Computed values

r2SCAN predicts that Al replacing Zn (Al_{Zn}) in tetragonal AgZn₂Zr (P4/mmm) (1 of 16 replaced) has a DOS near E_F (about ±0.4 eV) of 0.509 states/eV per atom.

PBEsol predicts that a neutral vacancy on the Pt sublattice (V_{Pt}) in trigonal BCaPt₃ (P3̄1m) (30-atom supercell) has a DOS near E_F (about ±0.4 eV) of 0.328 states/eV per atom.

HSE06 predicts that orthorhombic ordered In₀.₅Al₀.₅As (Amm2) has a DOS near E_F (about ±0.4 eV) of 0.289 states/eV per atom.

PBEsol gives neutral antisite Mo on the Al sublattice (Mo_{Al}) (next to 6 Al, 3 Mo and 3 Nb) in trigonal AlC₂MoNb₂ (P3m1) (48-atom supercell) a DOS near E_F (about ±0.4 eV) of 0.462 states/eV per atom.

PBEsol gives Zr replacing Al (Zr_{Al}) in B2 ruthenium aluminide (1 of 16 replaced) a DOS near E_F (about ±0.4 eV) of 0.754 states/eV per atom.

r2SCAN+SOC gives Pt replacing Ag (Pt_{Ag}) in monoclinic Ag₄Zn (C2/m) (1 of 24 replaced) a DOS near E_F (about ±0.4 eV) of 0.265 states/eV per atom.

r2SCAN+SOC predicts that neutral antisite Zr on the Hf sublattice (Zr_{Hf}) in monoclinic C₆Hf₂W₃Zr (C2/m) (24-atom supercell) has a DOS near E_F (about ±0.4 eV) of 0.272 states/eV per atom.

MVS gives cubic Ni₄PdW (F4̄3m) a DOS near E_F (about ±0.4 eV) of 0.801 states/eV per atom.